Simulation summary

bare TiN(100) surface, inhibitor layer of benzenethiol (bound by PhSH → C6H5S* + ½ H2), cell footprint 1.78 nm² by RPBE//r2SCAN+rVV10 (remark: r2SCAN+rVV10 missed its lab check on layers' densities and losses) => saturation coverage (until sites run out or further molecules gain over 1.1 eV less than the first) 3.4 molecules per nm²
Si, indium–vacancy pair, charge -2, spin 1/2, about C2h symmetry, nucleus: Si with 4 Si at 2.36 to 2.38 Å, 3.94 Å from the atom with the most spin, mean of 4 alike by DD-PBE0 on HSE06 geometries => net spin on the atom (in its Voronoi cell) 0.010 electrons
P–Ru pair (neutral atoms, isolated), lowest electronic state found, interaction energy divided by the bare nuclear Coulomb repulsion by scalar-relativistic r2SCAN (remark: not checked against measurements) => screening function (0.5 Å apart) 0.0644, screening function (0.6 Å apart) 0.0442, screening function (0.7 Å apart) 0.0314, screening function (0.8 Å apart) 0.0224, screening function (0.9 Å apart) 0.0156, screening function (1 Å apart) 0.0105
V–Se pair (neutral atoms, isolated), lowest electronic state found, interaction energy divided by the bare nuclear Coulomb repulsion by scalar-relativistic r2SCAN (remark: not checked against measurements) => screening function (0.6 Å apart) 0.0388, screening function (0.7 Å apart) 0.0275, screening function (0.8 Å apart) 0.0198
α-cristobalite SiO2(101) with 4.9 single silanols per nm², etch step (*O)2SiF2 + HBr(g) → (*O)SiBrF2 + *OH (HBr breaking the Si-O back bond; once the site has reacted with 1 HF), 1.63 nm² cell by transition-state theory on RPBE//r2SCAN+rVV10 (remark: r2SCAN+rVV10 missed its lab check on barriers) => log10 of the rate of crossing the barrier in s⁻¹ (from the gas at 1 Torr, per free site, 25 °C) -23.8, log10 of the rate of crossing the barrier in s⁻¹ (from the gas at 1 Torr, per free site, 250 °C) -12.8, log10 of the rate of crossing the barrier in s⁻¹ (from the gas at 1 Torr, per free site, 600 °C) -6.9
wurtzite GaN with Y on 33.3% of the cation sites, (0001) film at -2% biaxial strain, one quasi-random Ga32Y16N48 cell, uniform polarization reversal through the layered hexagonal structure by GGA-PBEsol => spontaneous polarization (half the charge switched along c) 116.9 μC/cm²
surface reaction CH2CHO(ads) + O(ads) → CH2CO(ads) + OH(ads) on Ru(0001) by RPBE//rev-vdW-DF2 (remark: not checked against measurements) => reaction energy (each species adsorbed separately) 0.34 eV
aqueous oxidation of the Ge-Ge bond of Ge(GeH3)(SiH3)(OH)-GeH3 (a cluster model of SiGe) by peracetic acid, 3 additional explicit water molecules, 1 M etchant, single-step oxidation by ωB97M-V/C-PCM//B3LYP-D4 (remark: this method missed its lab check) => Gibbs energy of the reactant complex relative to the separated reactants (25 °C) 28.7 kJ/mol, Gibbs energy of the product complex relative to the separated reactants (25 °C) -348.5 kJ/mol
(0001) face of wurtzite-structure ZnO after hydroxylation, carrying 5.6 OH bridges per nm², Zn atom (in C2H5O3Zn; bonded to C, and to 2 O of the surface) of the adsorbed product of the step O-ZnEt* + O3 → O-Zn(CH2CH2-OOOH)* (earlier: ZnEt2 binds at O-H and loses Et as C2H6), adsorption density 0.92 nm⁻² by PBEsol ΔSCF on r2SCAN+rVV10 geometries (remark: its lab check passed, but had no case like this; the slab has an unscreened polarization field; the slab's own field lowers the top's lines by roughly 0.2 eV against the substrate's; the product may have lower forms) => core-level Zn 2p3/2 binding-energy shift (relative to the substrate's own line) 0.78 eV
bixbyite In2O3 (Ia-3, cubic), defect pair of an oxygen self-interstitial and an oxygen self-interstitial, charge +1, spin 1/2, about C1 symmetry, nucleus: O with 1 O at 1.46 Å and 2 In at 2.08 to 2.24 Å, part of the defect, 2.64 Å from the atom with the most spin by r2SCAN on HSE06 geometries (remark: in a test radical the isotropic part was over 25% off the all-electron value) => isotropic ¹⁷O hyperfine coupling a -5.18 MHz, axial ¹⁷O hyperfine coupling b (A∥ = a + 2b) -10.6 MHz
N-adsorbed Ni(100) (θ = 16.7 N/nm², initially adsorbate-free surface), simulation cell with a 0.96 nm² cross-section parallel to the surface by r2SCAN+rVV10 (remark: a rebuilt layer, which a real surface needn't reach; its electronic state is in doubt) => number of broken back bonds in the cell 48
4H-SiC (P6_3mc, hexagonal), defect pair of an oxygen interstitial and a carbon self-interstitial, minimum-energy configuration at every charge state by DD-r2SCAN (remark: not checked against measurements) => lowest principal value of the elastic dipole (positive if it expands the crystal) (charge +2, Fermi level at the valence band top) 13.0 eV, middle principal value of the elastic dipole (positive if it expands the crystal) (charge +2, Fermi level at the valence band top) 15.5 eV, highest principal value of the elastic dipole (positive if it expands the crystal) (charge +2, Fermi level at the valence band top) 49.7 eV